Formula & Symmetry & System & Method & Result \\
\hline
Au1 S3 Sr1 Y1 & P2_1/m, No. 11 & 197Au Mössbauer spectrum & DFT (r2SCAN) & quadrupolar splitting for Au 2.86 mm/s; EFG Vzz (Au) 26.9 ×10²¹ V/m²; asymmetry parameter η of the Au EFG tensor 0.12 \\
Th2Au & I4/mcm & 197Au Mössbauer spectrum & DFT (r2SCAN) & quadrupolar splitting for Au 0.65 mm/s; EFG Vzz (Au) 6.17 ×10²¹ V/m²; asymmetry parameter η of the Au EFG tensor 0.00 \\
Au2 Ir2 La5 & Cmce, No. 64 & 193Ir Mössbauer spectrum & DFT (r2SCAN) & quadrupolar splitting for Ir -2.26 mm/s; EFG Vzz (Ir) -13.9 ×10²¹ V/m²; asymmetry parameter η of the Ir EFG tensor 0.56 \\
La2Pt3AuSn4 & P-4m2 & 197Au Mössbauer spectrum & DFT (r2SCAN) & quadrupolar splitting for Au -1.00 mm/s; EFG Vzz (Au) -9.44 ×10²¹ V/m²; asymmetry parameter η of the Au EFG tensor 0.00 \\